When a bilayer of α-In2Se3-type Ga2S3 (fourfold side down) midway between AbBcA BaAcB and AbBcA CbBaC stacking (stacking sequence read from the bottom up, capital letters denote anions) is calculated with r²SCAN+rVV10 (remark: not checked against measurements), the energy relative to AbBcA BaAcB stacking is 15.56 meV per unit cell, the van der Waals gap (distance between facing atomic planes) is 3.286 Å and the potential step (top vacuum minus bottom vacuum) is -3153.0 mV.